Computed values

rev-vdW-DF2 predicts that CH3CH(CH2)OH(a) → CH3C(CH2)OH(a) + H(a) on the Pt(111) facet (remark: this method missed its lab check) has an E_a from the adsorbed reactant of 0.32 eV. r²SCAN on r²SCAN+rVV10 geometries predicts that an F atom (bonded to H, and to Hf of the surface; donating an H bond to O) of intact adsorbed HF on hydroxylated monoclinic HfO2(001) surface (7.6 bridging OH/nm²) (adsorption density 0.95 nm⁻²) (remark: at best metastable, as a reacted form is lower) has a net Bader charge of the fluorine atom in the ground state of -0.80 e, a Bader charge on F in the core-hole state, including the charge of the hole of -0.02 e and an adsorbate's uptake of Bader electrons in response to core ionisation (overstates the charge transfer) of 0.20. r²SCAN on r²SCAN+rVV10 geometries predicts that reacted SiMeCl3 (split into CH3ClSi (on O and Ru) and 2 × Cl (on Ru)) on O-precovered Ru(0001) (0.25 ML, hcp sites, 2×2) (adsorption density 0.99 nm⁻²) (remark: other products may be lower) has a work function of the adsorbate-covered surface of 4.94 eV. TASK on r²SCAN+rVV10 geometries predicts that a shorted metal-ferroelectric-metal structure of Pca2_1 Hf0.5Zr0.5O2(001) with Ta-terminated TaN(111) as top and bottom electrodes (8 cation planes thick, ordered alloy, rock-salt TaN strained to fit the film, abrupt single-domain model, polarization counted from cubic fluorite, with 1/2 O added for each outermost cation at its top interface) (remark: not checked against measurements; an electrode reconstructed; such voltages were far off in lab checks, mostly with the wrong sign) has a V_bi at D = 0 (top electron barrier minus bottom) of -0.49 V. RPBE gives Re_4/θ-TaN(0001) with 1 ML NH occupying the next N sites (before reaction with the surface) (remark: the same calculation in r2SCAN+rVV10 missed its lab check; a lower flat form between the capping groups may have been missed; rests on an intact structure that is metastable against reacting with the surface; an idealized termination) a heaped or upright minus flat-lying energy difference of -2.66 eV. r2SCAN meta-GGA gives an O atom (bonded to 1 In and 3 Zn; 2.89 Å from the defect) at an O vacancy holding one H (charge +1; as H on metal; the missing O was bonded to 4 Zn; nearest metals Zn at 1.9 Å, Zn at 1.9 Å, Zn at 2.0 Å, Zn at 2.5 Å and Zn at 3.5 Å) in amorphous In-Zn oxide (In:Zn = 1:2) (remark: such values missed their lab check; a learned potential made the glass) a ¹⁷O C_Q of 2.01 MHz and a quadrupole asymmetry parameter η of 0.32. PBEsol on r²SCAN geometries gives In diffusion via vacancies in NiSi2 (#225) (occupying the Si lattice site, associated with a missing Si atom) (remark: the same calculation in r2SCAN missed its lab check; an upper bound) an E_a for diffusion at constant c_v of 1.08 eV. HSE06 on r²SCAN geometries gives an O atom (bonded to 3 In and 1 Zn; 2.85 Å from the defect) at an O vacancy holding one H (charge +1; as H on metal; the missing O was bonded to 2 In, 1 Ga and 1 Zn; nearest metals In at 2.0 Å, In at 2.1 Å, Ga at 2.7 Å, Zn at 2.9 Å and Zn at 3.0 Å) in amorphous In-Ga-Zn oxide (In:Ga:Zn = 3:2:1) (remark: such values missed their lab check; a learned potential made the glass) a ¹⁷O C_Q of -3.06 MHz. r²SCAN+rVV10 gives the band of the C-C stretch of CH2 bonded to C and Si (mixed with the C-C stretch of CH3 bonded to C; rock of CH3 bonded to C; the lower in wavenumber of 2 such; one mode per cell) at the reacting site after the step Si-H* + Si(nPr)Cl3 → Si-Si(nPr)Cl2* + HCl on Si(100)-(2×1), with one H on each dimer atom (1.2 nm² cell) (remark: the product may have lower forms) a harmonic frequency of 907 cm^-1 and a harmonic frequency of the deuterated isotopologue (D replacing H) of 718 cm^-1. rev-vdW-DF2 gives the surface reaction Ru(cyclo[CCHCHCHCH])(ads) → Ru(ads) + cyclo[CCHCHCHCH](ads) on RuAl(110) (Al/Ru termination) (remark: this method missed its lab check; an adsorbate's ring lies on the surface, and has nearly left its metal; no saddle, and the path may rise further) an energy of the highest point on the proposed path relative to the adsorbed reactant of 1.64 eV. harmonic transition-state theory on rev-vdW-DF2 predicts that the formation of RhF5* and F* from RhF6* on the Al/Rh-terminated RhAl(110) slab with C2H5 preadsorbed at a surface density of 4.0 nm⁻² (simulation cell of 1.01 nm² in the surface plane) (remark: this method missed its lab check on clean surfaces' barriers; the layer rearranges into a higher form than its reference, and a lower one may exist; any barrier to entering the layer is left out; may be too fast, as any rise to the separated fragments isn't counted) has a log10 of the unblocked reaction probability per gas-surface encounter at 300 °C (no blocking by the layer) of 0.0. DFT (PBEsol) gives the band of the bend of OH bonded to two Zn (mixed with the bend of OH bonded to Ga; the higher in wavenumber of 2 such; one mode per cell) at the reacting site before the step O-H* + O-SiH2(NEt2)* → (O)2SiH2* + HNEt2 (earlier: SiH2(NEt2)2 binds at O-H and loses NEt2 as HNEt2) on amorphous InGaZnO4 with a surface OH density of 6.9 nm⁻² (lateral cell size 1.2 nm²) (remark: not checked against measurements; one small patch, and a learned potential made the glass) an I_IR per cell (E ⊥ surface) of 2.3 km/mol.